At the PBE+D3(BJ) level, ordered GeS₁.₇₅Se₀.₂₅ in No. 156 (+3% equibiaxial strain in (0001), other strain components zero) shows a mean nearest-neighbor separation of 2.466 Å, a shortest S–X distance (X in the first shell) of 2.457 Å and a maximum first-shell S–neighbour separation r_max of 2.462 Å.

At the PBEsol level, ScAlO₃ in No. 161 (-3.6% uniaxial deformation along [0001], cell otherwise fixed) shows a mean nearest-neighbor separation of 1.897 Å, a shortest Sc–X distance (X in the first shell) of 2.045 Å and a maximum first-shell Sc–neighbour separation r_max of 2.210 Å.

At the r2SCAN level, TiVSi₂ in No. 47 (shear strain of +3.6% between the [100] and [010] directions) shows a mean nearest-neighbor separation of 2.503 Å, a shortest V–X distance (X in the first shell) of 2.503 Å and a maximum first-shell V–neighbour separation r_max of 2.815 Å.

According to PBE, ZrWB₄ in No. 187 (shear strain of +3.6% between the [1-100] and [0001] directions) has a mean nearest-neighbor separation of 1.977 Å, a shortest B–X distance (X in the first shell) of 1.770 Å and a maximum first-shell B–neighbour separation r_max of 1.873 Å.

At the PBE level, Nb₂TiVO₈ in No. 12 (shear strain of +1.5% between the [010] and [001] directions) shows a mean nearest-neighbor separation of 2.001 Å, a shortest Nb–X distance (X in the first shell) of 2.005 Å and a maximum first-shell Nb–neighbour separation r_max of 2.029 Å.

At the r2SCAN level, BaCaHf₂O₆ in No. 121 (at the lattice parameters of SrCaHf₂O₆) shows a mean nearest-neighbor separation of 2.163 Å and an average distance from the Ba site to its 8 nearest neighbors of 2.775 Å.

According to PBE, AgAlMo₂O₈ in No. 3 (-4.5% equibiaxial strain in (001), other strain components zero) has a mean nearest-neighbor separation of 1.850 Å, a shortest Ag–X distance (X in the first shell) of 2.116 Å and a maximum first-shell Ag–neighbour separation r_max of 2.228 Å.

At the PBE level, LaFe₂Si₂ in No. 139 (at the lattice parameters of LaRu₂Si₂) shows a mean nearest-neighbor separation of 2.528 Å and an average distance from the Fe site to its 4 nearest neighbors of 2.341 Å.

At the LDA level, ordered Ga₀.₈Al₀.₂P in No. 160 (-2.25% equibiaxial strain in (0001), other strain components zero) shows a mean nearest-neighbor separation of 2.301 Å, a shortest Ga–X distance (X in the first shell) of 2.299 Å and a maximum first-shell Ga–neighbour separation r_max of 2.318 Å.

According to r2SCAN, RbC₈ in No. 70 (+2.4% uniaxial deformation along [010], cell otherwise fixed) has a mean nearest-neighbor separation of 1.629 Å, a shortest Rb–X distance (X in the first shell) of 3.166 Å and a maximum first-shell Rb–neighbour separation r_max of 3.187 Å.

According to PBEsol, PdCoOSe in R3m (+1.5% uniaxial strain along [0001], other dimensions held) has a mean nearest-neighbor separation of 2.067 Å, a shortest Co–X distance (X in the first shell) of 2.024 Å and a maximum first-shell Co–neighbour separation r_max of 2.252 Å.

At the r2SCAN level, W₃MoGeSi₇ in No. 25 (shear strain of +2.25% between the [001] and [010] directions) shows a mean nearest-neighbor separation of 2.584 Å, a shortest W–X distance (X in the first shell) of 2.589 Å and a maximum first-shell W–neighbour separation r_max of 2.681 Å.

According to PBE, LuGaO₃ in No. 12 (at the lattice parameters of InGaO₃) has a mean nearest-neighbor separation of 1.915 Å and an average distance from the Lu site to its 6 nearest neighbors of 2.207 Å.

According to PBEsol, HgCd₃S₃Se in No. 156 (at the lattice parameters of HgZn₃S₃Se) has a mean nearest-neighbor separation of 2.392 Å and an average distance from the Cd site to its 4 nearest neighbors of 2.411 Å.

According to LDA, wurtzite InSb in P63mc (+1.5% shear strain between [1-100] and [11-20]) has a mean nearest-neighbor separation of 2.784 Å, a shortest In–X distance (X in the first shell) of 2.784 Å and a maximum first-shell In–neighbour separation r_max of 2.796 Å.

At the PBE level, SiNb₂N₃ in No. 164 (-3.6% equibiaxial strain in (0001), other strain components zero) shows a mean nearest-neighbor separation of 2.028 Å, a shortest N–X distance (X in the first shell) of 1.876 Å and a maximum first-shell N–neighbour separation r_max of 2.176 Å.

At the PBE+D3(BJ) level, MoTaS₂Se₂ in No. 156 (at the lattice parameters of MoReS₂Se₂) shows a mean nearest-neighbor separation of 2.455 Å and an average distance from the Ta site to its 6 nearest neighbors of 2.496 Å.

According to PBEsol, RhNi in No. 166 (at the lattice parameters of CoNi) has a mean nearest-neighbor separation of 2.443 Å and an average distance from the Rh site to its 12 nearest neighbors of 2.449 Å.

According to PBE, HfTaC2 in R-3m (-1.5% biaxial strain in the (0001) plane, other dimensions held) has a mean nearest-neighbor separation of 2.245 Å, a shortest Hf–X distance (X in the first shell) of 2.272 Å and a maximum first-shell Hf–neighbour separation r_max of 2.294 Å.

At the PBEsol level, Rh₄Ti₃Al in No. 229 (at the lattice parameters of Ni₄Ti₃Al) shows a mean nearest-neighbor separation of 2.554 Å and an average distance from the Rh site to its 8 nearest neighbors of 2.554 Å.

According to PBE+D3(BJ), epsilon-GaSe (+2.4% uniaxial deformation along [11-20], cell otherwise fixed) has a mean nearest-neighbor separation of 2.465 Å, a shortest Se–X distance (X in the first shell) of 2.481 Å and a maximum first-shell Se–neighbour separation r_max of 2.496 Å.

According to PBE, galena (PbS) (+2.25% equibiaxial strain in (001), other strain components zero) has a mean nearest-neighbor separation of 3.000 Å, a shortest S–X distance (X in the first shell) of 3.000 Å and a maximum first-shell S–neighbour separation r_max of 3.067 Å.

At the PBE level, KNbS3 in R3m (+1.5% uniaxial strain along [0001], other dimensions held) shows a mean nearest-neighbor separation of 2.513 Å, a shortest S–X distance (X in the first shell) of 2.276 Å and a maximum first-shell S–neighbour separation r_max of 2.276 Å.

According to PBE+D3(BJ), MoReS₃Se in No. 25 (shear strain of +1.2% between the [001] and [100] directions) has a mean nearest-neighbor separation of 2.411 Å, a shortest Se–X distance (X in the first shell) of 2.526 Å and a maximum first-shell Se–neighbour separation r_max of 2.541 Å.

At the PBEsol level, Si₄CGe₃ in No. 38 (+3% uniaxial deformation along [100], cell otherwise fixed) shows a mean nearest-neighbor separation of 2.179 Å, a shortest Ge–X distance (X in the first shell) of 2.315 Å and a maximum first-shell Ge–neighbour separation r_max of 2.459 Å.

At the r2SCAN level, AuInSn₃ in No. 9 (-1.5% uniaxial deformation along [001], cell otherwise fixed) shows a mean nearest-neighbor separation of 2.861 Å, a shortest Sn–X distance (X in the first shell) of 2.845 Å and a maximum first-shell Sn–neighbour separation r_max of 3.044 Å.

At the PBE level, Ba2RuMnBi4 in I-4m2 (+1.5% biaxial strain in the (001) plane, other dimensions held) (remark: doubtful) shows a mean nearest-neighbor separation of 3.092 Å, a shortest Bi–X distance (X in the first shell) of 2.700 Å and a maximum first-shell Bi–neighbour separation r_max of 3.304 Å.

At the PBEsol level, a sheet of VS₂ shows a mean nearest-neighbor separation of 2.332 Å, a distance between the outermost atomic planes of 2.950 Å, a length of lattice vector a of 3.128 Å and an average distance from the V site to its 6 nearest neighbors of 2.332 Å.

According to PBEsol, Sn₂HfRuO₆ in No. 123 (at the lattice parameters of Sn₂HfZrO₆) has a mean nearest-neighbor separation of 2.195 Å and an average distance from the Ru site to its 6 nearest neighbors of 2.036 Å.

At the PBEsol level, SrPbTi₂O₆ in No. 123 (+2.25% equibiaxial strain in (001), other strain components zero) shows a mean nearest-neighbor separation of 2.136 Å, a shortest Pb–X distance (X in the first shell) of 2.820 Å and a maximum first-shell Pb–neighbour separation r_max of 2.823 Å.

According to PBEsol, a sheet of P has a mean nearest-neighbor separation of 2.213 Å, a distance between the outermost atomic planes of 2.113 Å, a length of lattice vector a of 3.284 Å, a b of 4.436 Å and an average distance from the P site to its 3 nearest neighbors of 2.221 Å.

According to PBE+D3(BJ), Cu2SbBr in P3m1 (on the lattice of Cu2AsBr) has a mean nearest-neighbor separation of 2.391 Å and an avg. 1NN shell distance (Sb site) of 2.459 Å.